Simulation summary

Al self-diffusion along the Σ3 (111)[1-10] symmetric tilt grain boundary in fcc Al; DFT (r2SCAN) (remark: this method missed its lab check); activation enthalpy of diffusion in the [1-10] direction, including any defect formation enthalpy 1.43 eV; activation enthalpy of diffusion in the [11-2] direction, including any defect formation enthalpy 1.43 eV; activation energy in the easiest direction minus the bulk value -0.09 eV
SiH3CH3* dissociation to SiH2CH3* + H* over Si-terminated TiSi(210) (lattice constants b < c < a); optB88-vdW//rev-vdW-DF2 (remark: not checked against measurements); reaction energy at infinite separation of the adsorbed species -0.10 eV
gaseous GaCl(NMe2), name: chloro(dimethylamido)gallium; ωB97M-V//ωB97X-D3(BJ); energy change on structural relaxation of the cation after vertical ionization -1.26 eV; ΔE_relax (anion, neutral geometry → anion geometry) -0.62 eV
surface Rh vacancy on Al/Rh-terminated RhAl(211) (CsCl structure), non-reconstructed surface; DFT (r2SCAN) (remark: not checked against measurements; uses lower magnetic states in which it wasn't relaxed; this ideal face wouldn't be stable in equilibrium); Vineyard pre-exponential factor of the jump rate across [01-1] 210 THz; magnitude of the imaginary mode frequency at the saddle point for the hop across [01-1] 1.8 THz
the gas-phase dissociative electron attachment e⁻ + GeFI → GeI + F⁻; PBE0-D3(BJ)//ωB97X-D3(BJ) (remark: not checked against measurements); Eth (thermochemical, 0 K) 1.92 eV
SiO2 on 4H-SiC(0001) and (000-1), Si atom (bonded to 1 H at 1.48 Å and 3 C at 1.86 to 1.88 Å; bonded to the added H; 0.9 Å into the 4H-SiC from the interface at the Si face (0001) of 4H-SiC) at interstitial H (charge 0; spin moment 1 μB; 0.6 Å into the amorphous SiO2 from the interface at the Si face (0001) of 4H-SiC) in a stack; PBEsol ΔSCF on HSE06 geometries (remark: atoms' shifts narrowly missed their lab check; one small model of the interface; the mean of any spin-split line; the frozen core made Si's shifts 12% too large in test molecules); Si 2p binding energy shift with respect to the same atom without the defect -0.25 eV
Al3Nb intermetallic [I4/mmm], Mg substituting for Nb, Strukturbericht D0_22; DFT (r2SCAN); point-defect relaxation volume from a 256-site supercell calculation 5.5 Å³; separation between the defect atom and its nearest Al neighbour 2.76 angstrom; Bader charge of the Mg defect atom 1.58 e
tetragonal PbTiO3 [P4mm], H on O's site, on the 1b site with 1 Ti neighbours at a mean 1.76 Å; r²SCAN with HSE06 band edges + a polaron self-interaction correction (remark: such peaks were too low in GaN; this method missed its lab check on levels); vertical emission energy for radiative hole capture by the 0 state 1.85 eV